WC in P-6m2, free-standing 0.43 nm diameter [2-1-10] nanowire, 4 atoms per repeat, as W2C2 by r2SCAN meta-GGA → broken-bond fraction of the ideal bulk-truncated structure (bulk bonds ≤ 2.64 Å) 50 %, fraction of atoms with CN < CN_bulk in the ideal bulk-truncated structure 100 %
TaN in P-6m2, free-standing 0.62 nm diameter [0001] nanowire, 8 atoms per repeat, as Ta4N4 by r2SCAN meta-GGA → broken-bond fraction of the ideal bulk-truncated structure (bulk bonds ≤ 2.67 Å) 33 %, fraction of atoms with CN < CN_bulk in the ideal bulk-truncated structure 75 %